{"formula": "HfTiV2O8", "sg": "C222", "xc": "DFT (PBE)", "density of states N(E) averaged over approximately E_F ± 0.4 eV [states/eV per atom]": 0.419, "degree of spin polarisation around E_F [%]": 94.95, "maximum site-projected spin moment [Bohr magnetons]": 1.115}
{"formula": "HfZrSe2Te2", "sg": "P3m1", "case": "Bi_Te (next to 3 Zr), 12.5% Bi doping", "xc": "DFT-LDA", "density of states N(E) averaged over approximately E_F ± 0.4 eV [states/eV per atom]": 0.320}
{"formula": "TiNbCo4", "sg": "F-43m", "case": "neutral V_Nb, calculated in a cell of 24 atoms", "xc": "r2SCAN meta-GGA", "density of states N(E) averaged over approximately E_F ± 0.4 eV [states/eV per atom]": 1.350}
{"formula": "Si6C5Ge", "sg": "Cm", "case": "Sb_Si (site 5 of 6), 8.33% Sb doping", "xc": "DFT (PBEsol)", "density of states N(E) averaged over approximately E_F ± 0.4 eV [states/eV per atom]": 0.176}
{"formula": "WTaSe3Te", "sg": "P3m1", "case": "neutral V_W, calculated in a cell of 24 atoms", "xc": "PBE+D3(BJ)", "density of states N(E) averaged over approximately E_F ± 0.4 eV [states/eV per atom]": 0.803}
{"formula": "Mo3VS6Te2", "sg": "P3m1", "xc": "DFT-LDA", "density of states N(E) averaged over approximately E_F ± 0.4 eV [states/eV per atom]": 0.253, "degree of spin polarisation around E_F [%]": -16.80, "maximum site-projected spin moment [Bohr magnetons]": 0.804}
{"formula": "Ti2Se3Te", "sg": "P3m1", "xc": "DFT-LDA", "density of states N(E) averaged over approximately E_F ± 0.4 eV [states/eV per atom]": 0.622}
{"formula": "HfZrN2", "sg": "P-6m2", "case": "neutral V_N, calculated in a cell of 36 atoms", "xc": "DFT (PBE)", "density of states N(E) averaged over approximately E_F ± 0.4 eV [states/eV per atom]": 0.274}
{"formula": "Fe2CoNiB4", "sg": "Pm", "case": "Al substituting for B (next to 2 B, 2 Co, 3 Fe and 2 Ni), 25% Al", "xc": "r2SCAN meta-GGA", "density of states N(E) averaged over approximately E_F ± 0.4 eV [states/eV per atom]": 0.404, "degree of spin polarisation around E_F [%]": -19.34, "net μ_spin per cell [Bohr magnetons]": 3.111, "maximum site-projected spin moment [Bohr magnetons]": 1.908}
{"formula": "Si6C4SnGe", "sg": "P1", "xc": "optB88-vdW", "density of states N(E) averaged over approximately E_F ± 0.4 eV [states/eV per atom]": 0.202}
{"formula": "Pt5S2Se8", "sg": "P-3m1", "case": "Sb_Se (site 2 of 4), 12.5% Sb doping", "xc": "optB86b-vdW", "density of states N(E) averaged over approximately E_F ± 0.4 eV [states/eV per atom]": 0.289}
{"formula": "Ge5SiC2", "sg": "R3m", "case": "Al_Si, substituted fraction x = 1/4", "xc": "DFT-LDA", "density of states N(E) averaged over approximately E_F ± 0.4 eV [states/eV per atom]": 0.164}